With TASK on r²SCAN geometries, we obtain for AlP (F-43m) at a substitutional C doping level of 7.6×10²⁰ cm⁻³ (P-site dopant fraction x = 3.12%) (periodic array of neutral dopants, at the undoped r2SCAN lattice, no spin-orbit coupling) (remark: not checked against measurements) a calculated band gap of the undoped host of 2.492 eV.
Calculations on Si3Ge in the P-4m2 structure with 2.08% substitution of Si by Be (7.5×10²⁰ cm⁻³) (ordered alloy, periodic array of neutral dopants, site beside 2 Si and 2 Ge, at the undoped r2SCAN lattice, site symmetry mm2, no spin-orbit coupling) with HSE06 on r²SCAN geometries (remark: not checked against measurements) yield a calculated band gap of the undoped host of 0.908 eV.